PBEsol predicts that MgSnO3 (magnesium metastannate) (space group C2/m, #12) has a calculated band gap of 2.09 eV. Experiment gives MgSnO3 (phase not stated) an optical gap of 3.38 eV (film, direct allowed, spray-deposited from 1:1 Mg:Sn solution, annealed at 500 C, Tauc plot).
HSE06 gives Lu3As2S (space group P-3m1) an elastic constant C33 of 147.8 GPa, an elastic constant C44 of 76.77 GPa, a Poisson's ratio (Hill average) of 0.217, a longitudinal speed of sound in a polycrystal of 4.378 km/s, a transverse speed of sound in a polycrystal of 2.633 km/s and an elastic Debye temperature of 309.6 K.
vdW-DF3-opt2 predicts that Au2AgZn (space group P4/mmm, #123) has a density of states within about 0.2 eV of the Fermi level of 0.275 states/eV per atom and a mean Fermi velocity of 11.00 10⁵ m/s.
HSE06 predicts that TlHIBr (space group Ima2, #46) (remark: doubtful: it includes the strain energy of another functional's geometry) has an energy of mixing from TlHBr2 and TlHI2 in the I4/mcm structure of -6.220 meV/atom.
PBEsol gives Cs2HgGeSe4 (space group I-4, #82) an elastic Debye temperature of 115.6 K.
r²SCAN predicts that Cu2SnS3 (dicopper tin trisulfide) (space group Imm2, #44) has a lattice constant a of 3.877 Å, a lattice constant b of 11.49 Å, a lattice constant c of 5.384 Å, a density of 4.737 g/cm³, a mean distance to the nearest neighbour of 2.318 Å and a shortest distance from S to its first shell of neighbours of 2.291 Å. In the lab, Cu2SnS3 (cubic, F-43m) shows a density of 4.69 g/cm³ (X-ray density from lattice parameters).
PBEsol gives Mg2YRu2 (space group I4/mmm) a calculated band gap of 0.00 eV.
HSE06+BSE predicts that CaLa2SnO6 (space group R3, #146) (with the lattice vectors of PbLa2SnO6) (remark: doubtful) has a binding energy of the lowest direct exciton of 0.522 eV, an energy of the lowest bright exciton of 4.554 eV and a refractive index at 589 nm with excitons of 2.073.